Relaxed structures from a DFT study of interstitial Mn inside the layer in free-standing monolayer 2H-MoTe2

They can include metastable forms and reference structures, such as a clean host or a free molecule. Learned potentials proposed many of the starting structures, and made any amorphous part.

A slab (MnMo36Te72, charge -1, net moment 4 μB), relaxed in HSE06:
109
Lattice="21.0747 0 0 -10.5374 18.2512 0 0 0 20" pbc="T T F"
Te -1.757 5.269 8.099
Te -8.641 17.144 8.091
Te 5.131 17.147 8.092
Te 3.531 1.977 8.242
Te 7.033 2.019 8.206
Te 10.529 2.019 8.206
Te 14.032 1.981 8.238
Te 1.74 5.119 8.22
Te 5.257 5.057 8.223
Te 8.78 5.06 8.222
Te 12.304 5.058 8.223
Te 15.819 5.116 8.22
Te 3.519 8.125 8.213
Te 7.025 8.098 8.213
Te 10.536 8.098 8.212
Te 14.043 8.124 8.213
Te -3.521 8.182 8.214
Te 0.008 8.185 8.212
Te 5.264 11.138 8.204
Te 8.781 11.145 8.234
Te 12.299 11.137 8.204
Te -5.264 11.165 8.203
Te -1.756 11.185 8.206
Te 1.753 11.166 8.204
Te -6.999 14.167 8.236
Te -3.497 14.186 8.2
Te -0.013 14.187 8.2
Te 3.489 14.169 8.235
Te 7.004 14.171 8.204
Te 10.558 14.169 8.205
Te -5.211 17.206 8.198
Te -1.756 17.224 8.216
Te 1.702 17.209 8.2
Te 0.031 2.071 8.271
Te 17.535 2.072 8.273
Te 8.784 17.186 8.291
Mn 19.323 1.017 9.994
Mo 5.296 3.019 10.001
Mo 8.781 3.023 10.001
Mo 12.268 3.018 10.001
Mo 1.816 3.103 10
Mo 15.747 3.099 10
Mo -1.755 3.455 9.999
Mo 3.509 6.111 10.001
Mo 7.017 6.076 10.001
Mo 10.543 6.076 10.001
Mo 14.053 6.11 10.001
Mo -3.469 6.17 10
Mo -0.048 6.176 10
Mo 5.278 9.126 10.001
Mo 8.781 9.103 10.001
Mo 12.284 9.125 10.001
Mo -5.285 9.161 10.001
Mo -1.755 9.187 10.001
Mo 1.771 9.161 10.001
Mo 3.508 12.134 10.001
Mo 14.056 12.132 10.001
Mo -3.512 12.179 10.001
Mo 0 12.181 10.001
Mo 6.994 12.161 10.001
Mo 10.569 12.16 10.001
Mo 8.781 15.09 10
Mo -8.768 15.211 10
Mo -5.219 15.198 10.001
Mo -1.755 15.188 10.001
Mo 1.71 15.199 10.001
Mo 5.256 15.212 10
Mo -10.173 18.083 9.999
Mo -6.979 18.12 10
Mo 3.471 18.13 10
Mo 6.667 18.085 9.999
Mo -3.498 18.246 10.001
Mo -0.014 18.247 10.001
Te 0.029 2.07 11.726
Te 17.536 2.071 11.724
Te 8.784 17.188 11.706
Te 3.53 1.977 11.759
Te 7.033 2.019 11.797
Te 10.529 2.019 11.797
Te 14.033 1.981 11.762
Te 1.74 5.118 11.781
Te 5.256 5.057 11.78
Te 8.78 5.06 11.781
Te 12.304 5.057 11.779
Te 15.82 5.115 11.781
Te 3.519 8.124 11.79
Te 7.025 8.098 11.79
Te 10.536 8.098 11.79
Te 14.043 8.123 11.79
Te -3.521 8.182 11.788
Te 0.008 8.184 11.79
Te 5.264 11.138 11.798
Te 8.781 11.145 11.769
Te 12.298 11.137 11.798
Te -5.264 11.165 11.799
Te -1.756 11.185 11.796
Te 1.753 11.165 11.799
Te -7 14.168 11.766
Te -3.498 14.186 11.803
Te -0.012 14.187 11.803
Te 3.489 14.169 11.767
Te 7.005 14.172 11.797
Te 10.558 14.17 11.797
Te -5.211 17.206 11.804
Te -1.756 17.225 11.786
Te 1.703 17.209 11.801
Te -1.757 5.267 11.901
Te -8.642 17.145 11.909
Te 5.132 17.148 11.908

A slab (MnMo36Te72, charge -1, net moment 6 μB), relaxed in HSE06:
109
Lattice="21.0747 0 0 -10.5374 18.2512 0 0 0 20" pbc="T T F"
Te -1.751 5.221 8.133
Te 15.796 5.265 8.118
Te 3.393 14.143 8.146
Te 1.583 17.139 8.109
Te 8.977 17.087 8.148
Te -8.634 17.167 8.14
Te 3.521 2.012 8.222
Te 7.025 2.033 8.208
Te 10.537 2.014 8.216
Te 17.569 2.231 8.211
Te 1.747 5.08 8.221
Te 5.262 5.072 8.219
Te 8.781 5.071 8.223
Te 12.302 5.075 8.219
Te 0.017 8.148 8.209
Te 3.52 8.116 8.205
Te 7.021 8.123 8.218
Te 10.529 8.115 8.209
Te -3.503 8.18 8.215
Te 14.035 8.157 8.211
Te 1.743 11.138 8.208
Te 12.317 11.138 8.204
Te -5.255 11.16 8.199
Te -1.764 11.158 8.196
Te 5.261 11.172 8.22
Te 8.79 11.165 8.218
Te -0.059 14.149 8.207
Te 10.661 14.121 8.151
Te -6.968 14.164 8.214
Te -3.511 14.175 8.196
Te 5.17 17.148 8.232
Te -5.229 17.219 8.202
Te -1.794 17.222 8.215
Te -0.015 1.994 8.303
Te 14.095 1.974 8.304
Te 7.03 14.253 8.285
Mo 7.022 0.006 10
Mn 18.818 0.564 10
Mo 16.049 0.866 10
Mo 5.28 3.037 10
Mo 8.783 3.028 10
Mo 12.271 3.05 10
Mo 1.786 3.056 10
Mo -1.742 3.351 10
Mo 15.829 3.435 10
Mo -0.021 6.137 10
Mo 3.507 6.101 10
Mo 7.021 6.091 10
Mo 10.548 6.093 10
Mo 14.055 6.138 10
Mo -3.514 6.16 10
Mo 1.771 9.128 10
Mo 5.257 9.135 10
Mo 8.787 9.13 10
Mo 12.282 9.131 10
Mo -5.272 9.16 10
Mo -1.739 9.165 10
Mo -6.995 12.14 10
Mo -0.025 12.138 10
Mo 10.589 12.146 10
Mo -3.508 12.162 10
Mo 3.468 12.17 10
Mo 7.027 12.154 10
Mo 5.048 15.074 10
Mo 9.009 15.067 10
Mo -8.7 15.179 10
Mo -5.224 15.193 10
Mo -1.787 15.182 10
Mo 1.662 15.179 10
Mo 3.191 17.985 10
Mo -10.273 18.078 10
Mo -6.963 18.202 10
Mo -0.034 18.218 10
Te -0.015 1.994 11.697
Te 14.095 1.974 11.696
Te 7.03 14.253 11.715
Te 3.522 2.011 11.779
Te 7.024 2.033 11.793
Te 10.537 2.014 11.784
Te 17.569 2.231 11.789
Te 1.747 5.08 11.78
Te 5.262 5.072 11.781
Te 8.781 5.071 11.777
Te 12.302 5.075 11.782
Te 0.017 8.148 11.791
Te 3.52 8.116 11.794
Te 7.021 8.123 11.782
Te 10.528 8.116 11.792
Te -3.503 8.18 11.785
Te 14.035 8.157 11.789
Te 1.743 11.138 11.791
Te 12.316 11.138 11.796
Te -5.255 11.16 11.801
Te -1.764 11.158 11.804
Te 5.261 11.172 11.78
Te 8.789 11.165 11.782
Te -0.059 14.149 11.793
Te 10.661 14.121 11.849
Te -6.968 14.164 11.786
Te -3.511 14.175 11.804
Te 5.171 17.148 11.768
Te -5.229 17.219 11.798
Te -1.794 17.221 11.785
Te -1.751 5.221 11.868
Te 15.796 5.265 11.883
Te 3.393 14.143 11.854
Te 1.583 17.139 11.891
Te 8.977 17.087 11.853
Te -8.634 17.167 11.861

A slab (MnMo36Te72, charge -1, net moment 2 μB), relaxed in HSE06:
109
Lattice="21.0747 0 0 -10.5374 18.2512 0 0 0 20" pbc="T T F"
Te -1.744 5.237 8.109
Te 1.75 5.192 8.14
Te -8.645 17.108 8.088
Te 5.141 17.166 8.106
Te 7.016 2.021 8.193
Te 10.52 2.026 8.2
Te 14.032 2.009 8.218
Te 5.237 5.065 8.225
Te 8.764 5.062 8.215
Te 12.295 5.061 8.216
Te 15.818 5.097 8.217
Te 7.02 8.106 8.199
Te 10.53 8.097 8.204
Te 14.044 8.114 8.204
Te -3.52 8.158 8.206
Te 0.007 8.179 8.218
Te 3.522 8.153 8.203
Te -5.256 11.149 8.197
Te 8.774 11.145 8.222
Te 12.298 11.129 8.199
Te -1.752 11.178 8.199
Te 1.752 11.177 8.191
Te 5.263 11.154 8.196
Te -6.985 14.147 8.226
Te -3.491 14.18 8.192
Te -0.007 14.196 8.196
Te 3.489 14.178 8.219
Te 7.001 14.181 8.206
Te 10.555 14.159 8.208
Te -5.216 17.199 8.188
Te -1.761 17.231 8.211
Te 1.716 17.23 8.207
Te 3.483 1.978 8.283
Te 0.09 2.053 8.303
Te 17.547 2.058 8.276
Te 8.779 17.18 8.269
Mo 7.029 0.002 9.995
Mo 10.518 0.006 9.994
Mn 19.361 1.005 10.007
Mo 5.295 3.022 9.995
Mo 8.767 3.024 9.993
Mo 12.271 3.022 9.995
Mo 15.75 3.078 9.999
Mo 1.816 3.301 10
Mo -1.75 3.418 10.003
Mo -3.477 6.145 9.998
Mo 3.476 6.143 9.995
Mo 7.006 6.091 9.992
Mo 10.532 6.076 9.992
Mo 14.054 6.099 9.995
Mo -0.007 6.15 9.998
Mo -5.279 9.141 9.994
Mo 5.283 9.143 9.993
Mo 8.773 9.105 9.992
Mo 12.285 9.114 9.993
Mo -1.767 9.175 9.994
Mo 1.774 9.181 9.994
Mo 3.502 12.149 9.994
Mo 10.56 12.143 9.995
Mo 14.065 12.115 9.994
Mo -3.504 12.171 9.993
Mo 0.004 12.182 9.993
Mo 6.994 12.165 9.995
Mo 8.777 15.108 9.999
Mo -8.751 15.169 9.998
Mo -5.209 15.188 9.995
Mo -1.754 15.192 9.994
Mo 1.726 15.205 9.995
Mo 5.235 15.216 9.998
Mo -10.21 17.978 10.003
Mo -6.994 18.069 9.998
Mo 6.713 18.084 10.003
Mo 3.485 18.196 9.998
Te 3.487 1.979 11.713
Te 0.094 2.056 11.703
Te 17.543 2.06 11.73
Te 8.779 17.175 11.737
Te 7.018 2.022 11.796
Te 10.519 2.027 11.788
Te 14.029 2.01 11.777
Te 5.239 5.067 11.763
Te 8.764 5.063 11.77
Te 12.293 5.062 11.772
Te 15.815 5.1 11.778
Te 7.02 8.106 11.785
Te 10.529 8.098 11.78
Te 14.043 8.115 11.783
Te -3.521 8.161 11.785
Te 0.007 8.183 11.773
Te 3.523 8.155 11.784
Te -5.256 11.149 11.79
Te 8.774 11.142 11.765
Te 12.299 11.127 11.788
Te -1.752 11.179 11.788
Te 1.752 11.177 11.796
Te 5.262 11.153 11.79
Te -6.983 14.145 11.765
Te -3.49 14.179 11.795
Te -0.008 14.195 11.791
Te 3.486 14.176 11.772
Te 7 14.177 11.789
Te 10.556 14.155 11.787
Te -5.213 17.198 11.804
Te -1.761 17.23 11.777
Te 1.713 17.228 11.784
Te -1.744 5.243 11.891
Te 1.753 5.196 11.855
Te -8.64 17.105 11.912
Te 5.136 17.163 11.894

A slab (MnMo36Te72, charge -2, net moment 3 μB), relaxed in r2SCAN+rVV10:
109
Lattice="21.2375 0 0 -10.6187 18.3922 0 0 0 20" pbc="T T F"
Te -1.771 5.277 8.091
Te 6.99 14.26 8.142
Te -8.677 17.31 8.077
Te 5.18 17.278 8.094
Te 3.57 2.024 8.215
Te 7.098 2.047 8.202
Te 10.621 2.044 8.204
Te 14.154 2.002 8.225
Te 1.753 5.136 8.22
Te 5.306 5.11 8.216
Te 8.856 5.116 8.212
Te 12.403 5.107 8.214
Te 15.948 5.138 8.219
Te -3.548 8.231 8.207
Te 0.004 8.227 8.209
Te 3.536 8.178 8.2
Te 7.08 8.177 8.205
Te 10.618 8.188 8.215
Te 14.152 8.191 8.203
Te 1.754 11.242 8.194
Te 5.286 11.217 8.203
Te -5.304 11.253 8.208
Te -1.77 11.261 8.195
Te 8.839 11.266 8.224
Te 12.388 11.255 8.197
Te -7.021 14.282 8.193
Te -3.514 14.297 8.192
Te -0.016 14.292 8.194
Te 3.495 14.274 8.224
Te 1.725 17.346 8.197
Te -5.242 17.352 8.213
Te -1.757 17.361 8.202
Te 17.696 2.048 8.277
Te 0.02 2.068 8.264
Te 10.642 14.359 8.27
Te 8.873 17.316 8.306
Mo 7.125 0.005 10
Mn 19.491 1.002 10.003
Mo 1.83 3.095 10
Mo 5.339 3.058 10
Mo 8.858 3.066 10
Mo 12.381 3.052 10
Mo 15.885 3.097 10
Mo -1.765 3.45 10
Mo 7.082 6.138 10
Mo 10.63 6.136 10
Mo -3.487 6.2 10
Mo -0.055 6.197 10
Mo 3.536 6.156 10
Mo 14.163 6.16 10
Mo -5.323 9.22 10
Mo -1.773 9.247 10
Mo 1.78 9.222 10
Mo 5.302 9.184 10
Mo 8.837 9.206 10
Mo 12.394 9.218 10
Mo 3.512 12.224 10
Mo -7.074 12.258 10
Mo -3.524 12.274 10
Mo -0.007 12.264 10
Mo 7.02 12.27 10
Mo 10.642 12.26 10
Mo 8.676 15.17 10.001
Mo -5.255 15.295 10
Mo -1.762 15.314 10
Mo 1.717 15.314 10
Mo 5.272 15.314 10
Mo -8.694 15.39 10
Mo 6.749 18.206 10
Mo -10.209 18.264 10
Mo -7.026 18.332 10
Mo 3.508 18.288 10
Mo -0.009 18.389 10
Te 17.695 2.049 11.724
Te 0.02 2.068 11.736
Te 10.643 14.359 11.73
Te 8.873 17.315 11.696
Te 3.57 2.024 11.784
Te 7.098 2.047 11.797
Te 10.621 2.044 11.795
Te 14.154 2.002 11.775
Te 1.753 5.136 11.779
Te 5.306 5.11 11.783
Te 8.856 5.116 11.788
Te 12.403 5.107 11.785
Te 15.948 5.138 11.78
Te -3.548 8.231 11.793
Te 0.003 8.227 11.79
Te 3.535 8.178 11.799
Te 7.08 8.177 11.795
Te 10.618 8.188 11.785
Te 14.153 8.191 11.797
Te 1.754 11.242 11.806
Te 5.286 11.216 11.798
Te -5.304 11.253 11.792
Te -1.77 11.26 11.805
Te 8.839 11.266 11.777
Te 12.388 11.255 11.803
Te -7.021 14.282 11.807
Te -3.514 14.298 11.808
Te -0.016 14.292 11.806
Te 3.495 14.274 11.776
Te 1.725 17.347 11.803
Te -5.242 17.353 11.787
Te -1.757 17.361 11.798
Te -1.771 5.277 11.908
Te 6.99 14.26 11.859
Te -8.677 17.311 11.923
Te 5.18 17.278 11.907

A slab (MnMo36Te72, charge -2, net moment 3 μB), relaxed in r2SCAN+rVV10:
109
Lattice="21.2375 0 0 -10.6187 18.3922 0 0 0 20" pbc="T T F"
Te -1.763 5.266 8.132
Te 15.922 5.309 8.107
Te -8.731 17.296 8.121
Te 1.632 17.268 8.104
Te 3.535 2.013 8.218
Te 7.084 2.034 8.201
Te 10.641 2.018 8.21
Te 17.728 2.25 8.196
Te 1.745 5.104 8.218
Te 5.299 5.092 8.215
Te 8.858 5.092 8.219
Te 12.413 5.097 8.211
Te -3.53 8.25 8.207
Te 0.014 8.219 8.199
Te 3.54 8.164 8.207
Te 7.077 8.161 8.206
Te 10.618 8.163 8.206
Te 14.144 8.225 8.206
Te 1.757 11.227 8.191
Te 5.299 11.231 8.219
Te 8.86 11.227 8.218
Te 12.402 11.234 8.19
Te -5.301 11.254 8.193
Te -1.778 11.252 8.191
Te -7.045 14.276 8.21
Te -3.539 14.289 8.19
Te -0.044 14.257 8.197
Te 3.476 14.265 8.199
Te 7.09 14.276 8.199
Te 10.674 14.268 8.196
Te -5.279 17.346 8.199
Te -1.792 17.348 8.212
Te 5.272 17.264 8.239
Te 8.947 17.27 8.189
Te -0.033 1.989 8.295
Te 14.242 1.968 8.302
Mn 18.998 0.699 10
Mo 16.227 0.888 10
Mo 5.321 3.042 10
Mo 8.861 3.034 10
Mo 1.777 3.056 10
Mo 12.395 3.056 10
Mo -1.744 3.373 10
Mo 15.966 3.473 10
Mo 3.527 6.126 10
Mo 7.077 6.119 10
Mo 10.643 6.121 10
Mo -3.544 6.219 10
Mo -0.027 6.203 10
Mo 14.167 6.189 10
Mo -5.311 9.239 10
Mo -1.753 9.243 10
Mo 1.776 9.209 10
Mo 5.308 9.177 10
Mo 8.85 9.171 10
Mo 12.377 9.213 10
Mo -7.064 12.234 10
Mo -0.017 12.232 10
Mo 3.49 12.235 10
Mo 7.082 12.244 10
Mo 10.668 12.235 10
Mo -3.538 12.264 10
Mo 5.269 15.171 10
Mo 8.902 15.192 10
Mo -8.787 15.318 10
Mo -5.275 15.305 10
Mo -1.791 15.29 10
Mo 1.677 15.303 10
Mo 3.262 18.109 10
Mo -10.373 18.201 10
Mo -7.043 18.325 10
Mo -0.009 18.349 10
Mo -3.539 18.387 10
Te -0.033 1.989 11.705
Te 14.243 1.968 11.698
Te 3.535 2.013 11.782
Te 7.084 2.034 11.798
Te 10.641 2.018 11.79
Te 17.728 2.25 11.804
Te 1.745 5.103 11.781
Te 5.299 5.092 11.785
Te 8.858 5.093 11.78
Te 12.413 5.097 11.789
Te -3.53 8.25 11.792
Te 0.014 8.219 11.801
Te 3.54 8.164 11.793
Te 7.077 8.161 11.794
Te 10.618 8.163 11.794
Te 14.144 8.225 11.793
Te 1.757 11.227 11.808
Te 5.299 11.231 11.781
Te 8.86 11.227 11.781
Te 12.402 11.234 11.81
Te -5.301 11.254 11.806
Te -1.778 11.252 11.809
Te -7.045 14.276 11.79
Te -3.539 14.289 11.809
Te -0.044 14.257 11.803
Te 3.476 14.265 11.801
Te 7.09 14.276 11.8
Te 10.673 14.268 11.804
Te -5.28 17.346 11.8
Te -1.792 17.348 11.787
Te 5.272 17.264 11.76
Te 8.946 17.27 11.81
Te -1.763 5.266 11.868
Te 15.922 5.309 11.893
Te -8.731 17.296 11.879
Te 1.632 17.268 11.896

A slab (MnMo36Te72, charge -2, net moment 1 μB), relaxed in r2SCAN+rVV10:
109
Lattice="21.2375 0 0 -10.6187 18.3922 0 0 0 20" pbc="T T F"
Te -1.797 5.27 8.088
Te -8.703 17.289 8.104
Te 5.158 17.319 8.088
Te 3.616 1.984 8.155
Te 7.109 2.038 8.204
Te 10.615 2.045 8.195
Te 14.138 2.041 8.202
Te 5.291 5.093 8.218
Te 8.842 5.116 8.201
Te 12.385 5.114 8.218
Te 15.923 5.131 8.203
Te -3.546 8.222 8.22
Te 0.002 8.234 8.182
Te 3.535 8.175 8.195
Te 7.071 8.182 8.217
Te 10.612 8.182 8.201
Te 14.159 8.181 8.195
Te -5.29 11.243 8.191
Te 1.768 11.244 8.215
Te 5.309 11.249 8.195
Te 12.412 11.221 8.203
Te -1.766 11.259 8.19
Te 8.857 11.269 8.218
Te -7.023 14.272 8.209
Te -3.509 14.291 8.193
Te -0.012 14.297 8.19
Te 3.491 14.279 8.182
Te 10.713 14.273 8.155
Te -5.251 17.343 8.21
Te -1.761 17.357 8.191
Te 1.727 17.357 8.22
Te 0.033 2.067 8.295
Te 17.676 2.06 8.255
Te 1.714 5.103 8.27
Te 7.059 14.361 8.27
Te 8.847 17.335 8.294
Mo 10.585 0.007 9.998
Mn 19.461 1.028 10.001
Mo 1.965 2.995 10
Mo 5.332 3.019 9.998
Mo 8.866 3.073 9.997
Mo 12.371 3.053 9.997
Mo 15.871 3.1 9.999
Mo -1.837 3.45 10.001
Mo 7.073 6.122 9.997
Mo 10.604 6.142 9.996
Mo -3.536 6.171 9.999
Mo -0.124 6.244 9.999
Mo 3.534 6.158 9.998
Mo 14.163 6.157 9.997
Mo -1.748 9.249 9.998
Mo 1.773 9.199 9.998
Mo 5.288 9.212 9.997
Mo 8.856 9.211 9.997
Mo 12.394 9.182 9.997
Mo 15.909 9.226 9.997
Mo -7.047 12.233 9.998
Mo -3.525 12.262 9.998
Mo -0.017 12.274 9.998
Mo 3.542 12.263 9.998
Mo 7.056 12.257 9.998
Mo 10.674 12.269 9.998
Mo 9.011 15.198 10
Mo -8.774 15.314 9.999
Mo -5.252 15.297 9.998
Mo -1.76 15.319 9.998
Mo 1.737 15.287 9.998
Mo 5.151 15.384 9.999
Mo -10.294 18.207 10.002
Mo -7.029 18.34 10
Mo 6.715 18.264 10.001
Mo -3.496 18.384 9.998
Mo 3.509 18.375 9.999
Te 0.035 2.069 11.708
Te 17.673 2.062 11.746
Te 1.715 5.105 11.728
Te 7.058 14.36 11.727
Te 8.847 17.333 11.708
Te 3.617 1.984 11.843
Te 7.11 2.038 11.791
Te 10.615 2.045 11.799
Te 14.137 2.042 11.794
Te 5.291 5.093 11.776
Te 8.842 5.116 11.792
Te 12.384 5.114 11.775
Te 15.922 5.132 11.793
Te -3.547 8.223 11.776
Te 0.002 8.236 11.815
Te 3.535 8.175 11.801
Te 7.072 8.182 11.776
Te 10.612 8.181 11.792
Te 14.158 8.181 11.799
Te -5.29 11.243 11.804
Te 1.768 11.244 11.781
Te 5.309 11.248 11.801
Te 12.412 11.22 11.791
Te -1.766 11.259 11.806
Te 8.857 11.268 11.776
Te -7.022 14.271 11.788
Te -3.509 14.291 11.803
Te -0.012 14.297 11.806
Te 3.49 14.278 11.815
Te 10.713 14.272 11.842
Te -5.249 17.343 11.787
Te -1.761 17.357 11.804
Te 1.726 17.357 11.776
Te -1.797 5.272 11.912
Te -8.701 17.288 11.897
Te 5.156 17.318 11.912

A slab (MnMo36Te72, charge -2, net moment 5 μB), relaxed in r2SCAN+rVV10:
109
Lattice="21.2375 0 0 -10.6187 18.3922 0 0 0 20" pbc="T T F"
Te -1.751 5.241 8.127
Te 15.931 5.295 8.102
Te -8.73 17.312 8.13
Te 1.608 17.257 8.1
Te 3.545 2.023 8.214
Te 7.087 2.034 8.203
Te 10.635 1.999 8.212
Te 17.738 2.207 8.207
Te 1.76 5.109 8.217
Te 5.313 5.097 8.214
Te 8.873 5.09 8.218
Te 12.438 5.097 8.229
Te -3.529 8.229 8.223
Te 0.016 8.207 8.201
Te 3.549 8.166 8.204
Te 7.087 8.164 8.208
Te 10.625 8.165 8.206
Te 14.152 8.233 8.194
Te -1.783 11.242 8.188
Te 1.753 11.218 8.193
Te 5.304 11.238 8.221
Te 8.859 11.237 8.215
Te 12.403 11.236 8.194
Te -5.302 11.253 8.191
Te -7.049 14.28 8.207
Te -3.548 14.282 8.19
Te -0.052 14.25 8.206
Te 3.463 14.253 8.185
Te 7.087 14.305 8.211
Te 10.679 14.27 8.196
Te -5.285 17.348 8.2
Te -1.812 17.336 8.202
Te 5.228 17.267 8.242
Te 8.983 17.268 8.156
Te -0.017 2.006 8.29
Te 14.234 1.96 8.295
Mn 18.927 0.581 10.001
Mo 16.196 0.889 10.001
Mo 5.324 3.047 10
Mo 8.862 3.032 10
Mo 12.386 3.034 10
Mo 1.791 3.065 10
Mo -1.746 3.351 10.001
Mo 15.963 3.464 10.001
Mo 3.54 6.132 10
Mo 7.092 6.119 10
Mo 10.648 6.127 10
Mo -3.519 6.172 10
Mo -0.021 6.186 10
Mo 14.215 6.222 10
Mo -5.323 9.243 10
Mo -1.748 9.237 10
Mo 1.781 9.198 9.999
Mo 5.314 9.182 9.999
Mo 8.858 9.182 9.999
Mo 12.387 9.211 10
Mo -7.062 12.241 10
Mo -0.024 12.218 9.999
Mo 3.486 12.234 9.999
Mo 10.663 12.241 10
Mo -3.541 12.257 10
Mo 7.086 12.259 9.999
Mo 5.228 15.168 10
Mo 8.921 15.218 10
Mo -8.789 15.326 10
Mo -5.283 15.304 10
Mo -1.809 15.291 10
Mo 1.685 15.294 10
Mo 3.218 18.12 10
Mo -10.388 18.225 10
Mo -7.04 18.342 10
Mo -0.038 18.312 10
Mo -3.544 18.382 10
Te -0.017 2.006 11.711
Te 14.234 1.96 11.706
Te 3.545 2.023 11.786
Te 7.087 2.034 11.797
Te 10.634 1.999 11.788
Te 17.738 2.207 11.795
Te 1.76 5.109 11.783
Te 5.313 5.097 11.785
Te 8.873 5.09 11.781
Te 12.437 5.097 11.772
Te -3.529 8.23 11.777
Te 0.016 8.207 11.799
Te 3.549 8.166 11.795
Te 7.087 8.164 11.791
Te 10.625 8.166 11.793
Te 14.152 8.233 11.806
Te -1.782 11.242 11.811
Te 1.753 11.218 11.806
Te 5.304 11.238 11.778
Te 8.858 11.236 11.783
Te 12.402 11.236 11.805
Te -5.302 11.253 11.808
Te -0.052 14.25 11.793
Te -7.049 14.28 11.792
Te -3.548 14.282 11.809
Te 3.462 14.252 11.814
Te 7.087 14.305 11.789
Te 10.679 14.27 11.804
Te -5.285 17.347 11.8
Te -1.812 17.336 11.797
Te 5.227 17.266 11.759
Te 8.983 17.267 11.845
Te -1.75 5.241 11.874
Te 15.931 5.296 11.899
Te -8.73 17.312 11.87
Te 1.607 17.256 11.9

A slab (MnMo36Te72, charge -2, net moment 3 μB), relaxed in HSE06:
109
Lattice="21.0747 0 0 -10.5374 18.2512 0 0 0 20" pbc="T T F"
Te -1.756 5.255 8.097
Te 6.918 14.128 8.14
Te 5.127 17.128 8.096
Te -8.59 17.162 8.081
Te 3.552 1.996 8.234
Te 7.048 2.024 8.211
Te 10.537 2.021 8.212
Te 14.038 1.972 8.241
Te 1.741 5.111 8.224
Te 5.265 5.065 8.23
Te 8.789 5.07 8.227
Te 12.308 5.063 8.226
Te 15.824 5.112 8.222
Te 3.509 8.115 8.213
Te 7.025 8.106 8.217
Te 10.536 8.12 8.228
Te 14.042 8.13 8.214
Te -3.521 8.177 8.214
Te 0.003 8.175 8.216
Te 5.239 11.117 8.213
Te -5.265 11.165 8.221
Te -1.758 11.175 8.207
Te 1.738 11.151 8.206
Te 8.768 11.172 8.243
Te 12.294 11.162 8.205
Te -6.961 14.165 8.207
Te -3.484 14.18 8.203
Te -0.019 14.175 8.205
Te 3.459 14.154 8.239
Te -5.186 17.206 8.218
Te -1.741 17.221 8.219
Te 1.7 17.199 8.2
Te 17.543 2.046 8.274
Te 0.043 2.063 8.263
Te 10.561 14.238 8.284
Te 8.803 17.145 8.311
Mo 7.072 0.001 10.006
Mn 19.343 0.986 9.988
Mo 5.309 3.027 10.004
Mo 8.791 3.033 10.006
Mo 12.277 3.021 10.002
Mo 1.828 3.093 9.999
Mo 15.755 3.09 9.996
Mo -1.749 3.439 9.993
Mo 3.507 6.111 10.004
Mo 7.027 6.086 10.007
Mo 10.549 6.084 10.006
Mo 14.055 6.114 10.002
Mo -3.461 6.167 9.999
Mo -0.055 6.166 10
Mo -5.283 9.148 10.004
Mo 5.263 9.106 10.007
Mo 8.766 9.124 10.007
Mo 12.297 9.146 10.006
Mo -1.76 9.18 10.004
Mo 1.765 9.15 10.006
Mo 3.482 12.118 10.007
Mo -3.497 12.178 10.007
Mo -0.008 12.166 10.007
Mo 6.951 12.165 10.005
Mo 10.568 12.155 10.005
Mo 14.052 12.155 10.006
Mo 8.582 15.013 10
Mo -5.203 15.172 10.006
Mo -1.749 15.185 10.008
Mo 1.692 15.192 10.006
Mo 5.229 15.184 10.002
Mo -8.622 15.267 10.003
Mo -10.101 18.112 9.996
Mo 3.466 18.114 10
Mo 6.669 18.06 9.994
Mo -6.951 18.161 10.002
Mo -0.004 18.244 10.005
Te 17.546 2.045 11.712
Te 0.038 2.062 11.726
Te 10.559 14.242 11.721
Te 8.802 17.151 11.679
Te 3.547 1.996 11.77
Te 7.047 2.025 11.8
Te 10.54 2.022 11.796
Te 14.043 1.972 11.757
Te 1.738 5.108 11.778
Te 5.263 5.064 11.78
Te 8.79 5.069 11.785
Te 12.311 5.061 11.78
Te 15.826 5.107 11.775
Te 3.508 8.112 11.799
Te 7.025 8.106 11.797
Te 10.537 8.119 11.784
Te 14.043 8.127 11.794
Te -3.521 8.172 11.791
Te 0.001 8.17 11.791
Te 5.24 11.119 11.8
Te -5.265 11.163 11.791
Te -1.758 11.173 11.806
Te 1.739 11.15 11.808
Te 8.768 11.174 11.769
Te 12.293 11.162 11.807
Te -6.964 14.166 11.803
Te -3.485 14.181 11.811
Te -0.018 14.175 11.809
Te 3.462 14.157 11.77
Te -5.189 17.208 11.793
Te -1.74 17.222 11.794
Te 1.705 17.202 11.808
Te -1.758 5.248 11.897
Te 6.92 14.133 11.865
Te 5.133 17.133 11.901
Te -8.597 17.166 11.919
